Computed values

orthorhombic Ga2Cs2Br3Cl3(110) surface (Fmm2), 11.3 Å thick film
functional: r²SCAN
ionisation energy: 5.70 eV

orthorhombic Pb2SSe(100) surface (Pmn2_1), 4.3 Å thick film
functional: PBEsol
ionisation energy: 4.85 eV

tetragonal ZrZn4P2As2 (P4/mmm)
functional: PET-MAD-S 1.6 (machine-learned potential)
bulk modulus: 81 GPa

trigonal In3NPAs (P3m1), P-site Se, substitution level 1/4
functional: PET-MAD-S 1.6 (machine-learned potential)
ΔE_sub: -0.53 eV

trigonal ZnCdTe2(11-20) surface (P3m1), 4.4 Å thick film
functional: r²SCAN
surface formation energy: 0.21 J m⁻²

AlNb2C MAX phase
functional: rSCAN
density of electronic states g(E) within roughly 0.4 eV on either side of the Fermi level: 0.364 states/eV per atom

Ag, neutral lattice vacancy, 27-atom simulation cell, with respect to the elemental phases
functional: MACE-MPA-0 (machine-learned potential)
defect formation enthalpy ΔHf: 0.77 eV
observed: Ag (fcc, Fm-3m): vacancy formation energy = 1.1 eV

rhombohedral BiSbSeTe2 (R3m), Se-site S, substitution level 1/7
functional: HSE06
calculated largest Eg near the Fermi energy: 0.432 eV
calculated highest occupied to lowest unoccupied eigenvalue gap: 0.432 eV

cubic PtAg3 (Pm-3m)
functional: PBEsol
calculated band gap: 0.00 eV

LaGdO2S (P3m1), F substituting for O (next to 3 Gd and 1 La), 16.7% F
functional: r²SCAN
remark: doubtful
net spin magnetisation per cell: 20.36 Bohr magnetons
maximum spin magnetic moment on a single atom: 6.686 Bohr magnetons

rhodochrosite (MnCO3), Mn-site Ga, substitution level 1/8
functional: PBEsol
lattice parameter a: 4.754 angstrom
lattice constant c: 15.47 angstrom
doped-site bond distance d_avg, averaged over the 6 nearest neighbours: 2.217 angstrom
relative variation of the volume per atom: 0.914 %

perovskite MgKF3 (Pm-3m), neutral Li interstitial, 40 atoms per supercell
functional: PBEsol+D3(BJ)
calculated largest Eg near the Fermi energy: 7.090 eV
calculated highest occupied to lowest unoccupied eigenvalue gap: 0.000 eV

monoclinic PdLaKO3(100) surface (C2/m), 6.5 Å thick film
functional: PBE
electron affinity: 2.53 eV

3C-SiC (F-43m), (110) surface, 9.2 Å film, hydrogen-capped
functional: PBE0@PBE
electron affinity: 2.45 eV

trigonal Al6Cu2Ru (P-3m1), Ru-site Pd, substitution level 1/4
functional: PBEsol
density of electronic states g(E) within roughly 0.4 eV on either side of the Fermi level: 0.358 states/eV per atom

antifluorite Li2Te(110) surface, 11.5 Å thick film
functional: r2SCAN+D3(BJ)
remark: doubtful: it includes the strain energy of another functional's geometry
surface formation energy: 0.49 J m⁻²